Simulation summary

- Mg2ZnGe2O7 (P-421m): rigid-ion Morse (force field) lowest optical phonon at the zone centre (negative if imaginary) -73.32 cm⁻¹
- La4AsSe7 (P-4m2): r2SCAN (remark: without LO-TO splitting) top optical phonon 179 cm⁻¹
- Au2Pd4PtCu (I4/mmm): HSE06 volume 15.2 Å³ per atom
- Nb4MoSi3 (I4/mcm): r2SCAN density of states within about 0.4 eV of the Fermi level 0.560 states/eV per atom
- Cd5Cu (Cmmm): WC (remark: doubtful: it includes the strain energy of another functional's geometry) energy of formation 0.07 eV per atom
- GaInPSb (P2221), (001) biaxial strain, ε = +1%: r2SCAN (remark: doubtful: the gap is so narrow that the bands may be crossed or inverted) theoretical band gap 0.02 eV
- VMoCl6 (R-3): LDA (remark: doubtful: it includes the strain energy of another functional's geometry) energy of formation -1.23 eV per atom
- Ga2GeO (I-42d): r2SCAN density 5.560 g/cm³, mean distance to the nearest neighbour 2.160 Å, lattice constant a 5.067 Å, lattice constant c 10.61 Å, mean distance from the Ga site to its 2 nearest neighbours 2.079 Å
- ZnBiPTe (R-3m): r2SCAN+D3(BJ) volume 25.8 Å³ per atom
- SeOCl2 (P21/m): r2SCAN+D3(BJ) volume 24.5 Å³ per atom
- Hf3Ta3GeSi2 (P-62m): PET-OMat-S (machine-learned potential) volume 17.9 Å³ per atom
- Bi3ScSb2Te9 (P3m1), [11-20] axis strained by +1%, remaining dimensions unchanged: HSE06+D3 mean distance to the nearest neighbour 3.015 Å, shortest distance from Te to its first shell of neighbours 2.870 Å, longest distance from Te to its first shell of neighbours 3.292 Å
- Cu3AuS2 (R32): LDA mean electron mass 0.60 electron masses
- HgPt6Fe (P4/mmm): SevenNet-l3i5 (machine-learned potential) (remark: without LO-TO splitting) top optical phonon 201 cm⁻¹
- C5H5FBrN (P21/m), at 3 GPa: HSE06+D3 volume 10.4 Å³ per atom
- RhFe3Hf4 (Pmmm): SevenNet-l3i5 (machine-learned potential) (remark: without LO-TO splitting) top optical phonon 188 cm⁻¹
- CaAg2GeS2Se2 (Fmm2): PBEsol hole mass (harmonic mean over directions) 0.593 m_e
- Ti2FeS4 (F-43m), +3% (111) biaxial strain, out-of-plane dimension fixed: PBEsol mean distance to the nearest neighbour 2.314 Å, shortest distance from S to its first shell of neighbours 2.239 Å, longest distance from S to its first shell of neighbours 2.483 Å
- WV2S4Te2 (P3m1), same cell size and shape as Ta2WS4Te2: r2SCAN+D3(BJ) net moment 0.24 μB per atom
- Ni4LaCaGe4 (P4/mmm): PBEsol+DMFT theoretical band gap 0.00 eV
- GaBi2SbTe6 (Cm): vdW-DF2 (remark: doubtful: it includes the strain energy of another functional's geometry) energy of formation -0.08 eV per atom
- Cu5Ti (F-43m), uniaxial strain ∥ [110]: +1.5%: r2SCAN density of states within about 0.2 eV of the Fermi level 0.668 states/eV per atom, energy relative to the unstrained cell 1.655 meV/atom, uniaxial stress, positive in tension 2.744 GPa
- Sn3Zn4SiP8 (C2): HSE12s theoretical band gap 1.97 eV
- Fe5Si (P-62m): PBEsol+SOC density of states within about 0.2 eV of the Fermi level 1.146 states/eV per atom, largest spin moment on one atom 0.963 μB, largest orbital moment on one atom, in size 0.028 μB